DFT results

When a neutral missing calcium atom (V_Ca) in BiPd9Ca2 in P4/mmm (24-atom simulation cell) is calculated with DFT-PBEsol, the average DOS within approximately ±0.4 eV of the Fermi level is 0.782 states/eV per atom.
When CdSr4O5 in C2/m is calculated with MS0, the calculated bandgap is 2.93 eV.
When a gallium-for-cobalt substitution (Ga_Co) (next to 7 Si) in Co5Ru3Si8 in R3 (1 out of 10) is calculated with DFT-PBEsol, the cell parameter a is 6.416 Å, the lattice constant c is 15.76 Å, the mean distance between the dopant and its 7 nearest neighbours is 2.573 Å and the volumetric strain based on volume per atom is 1.624 %.
When the (010) facet of BiSeI (bismuth selenoiodide) in Pnma (slab thickness = 4.2 Å) is calculated with DFT (LDA) (remark: doubtful: it includes the strain energy of another functional's geometry), the surface formation energy is 0.32 J m⁻².
We ran DFT-r2SCAN on a neutral Ag-on-Sb antisite (site 3 of 3) in Sr2PdAg3Sb4 in P-4m2 (40-atom cell) and found that its average DOS within approximately ±0.4 eV of the Fermi level is 0.347 states/eV per atom.
We ran DFT-PBEsol on the (10-11) facet of Al2LaC2 in P-3m1 (slab thickness = 8.2 Å) and found that its average DOS within approximately ±0.2 eV of the Fermi level is 0.264 states/eV per atom.
We ran DFT-HSE06 on a neutral H interstitial in BaSbAsO6 in P312 (27-atom cell, from the pure elements) (remark: doubtful: it includes the strain energy of another functional's geometry) and found that its ΔE_f is 1.16 eV.
When a boron-for-beryllium substitution (B_Be) in HgBeS2 in P-4m2 (1 out of 8) is calculated with vdW-DF3-opt2 (remark: doubtful: it includes the strain energy of another functional's geometry), the substitution energy E_sub is 2.96 eV.
We ran DFT-PBEsol on the (100) facet of AlIr2TiY in I-4m2 (slab thickness = 4.0 Å) and found that its work function is 3.90 eV.
When AlIn2N3 in P63mc is calculated with DFT-PBEsol, the calculated largest energy gap near the Fermi level is 0.452 eV and the calculated E_gap (HOMO-LUMO) is 0.452 eV.
When the (110) facet of AuPd5Mg4 in P4/mmm (slab thickness = 4.5 Å) is calculated with PET-MAD-S 1.6 (machine-learned potential), the surface formation energy is 1.19 J m⁻².
We ran r2SCAN+rVV10 on In substituting for Pb (next to 2 S and 4 Te) in Pb6SSeTe4 in P1 (1 in 18) (remark: doubtful) and found that its calculated largest energy gap near the Fermi level is 0.277 eV.
We ran v2-sregTM on the (110) facet of half-Heusler NiTiSb (slab thickness = 10.4 Å) and found that its average DOS within approximately ±0.2 eV of the Fermi level is 0.624 states/eV per atom.
We ran AM05 on a hafnium-for-tantalum substitution (Hf_Ta) in Fe4TaSc in F-43m (1 out of 4) (remark: doubtful) and found that its cell spin magnetic moment is 25.69 μB.
We ran DFT-r2SCAN on the (100) facet of CoIrSrB2 in I-4m2 (slab thickness = 5.6 Å) and found that its work function is 3.99 eV.
We ran DFT-r2SCAN on neutral zirconium on the cobalt site (Zr_Co) in Cu4CoZr in F-43m (24-atom simulation cell) and found that its mean outward relaxation of the nearest neighbours around the defect is 0.036 Å and its largest displacement of a host atom is 0.137 Å.